Computed values

compound	space group	case	functional	isotropic component of the boron-11 hyperfine interaction [MHz]	¹¹B anisotropic hyperfine constant b (A∥ = a + 2b) [MHz]	e²qQ/h for ¹¹B [MHz]	integrated spin magnetization in the atom's Voronoi volume [electrons]
BN	F-43m	Si on B's site next to a vacancy of B, charge -1, spin 1/2, about Cs symmetry, nucleus: B with 4 N at 1.52 to 1.58 Å, 1.52 Å from the atom with the most spin, mean of 2 alike	DD-PBE0 on HSE06 geometries	-20.0	3.06	0.42	-0.007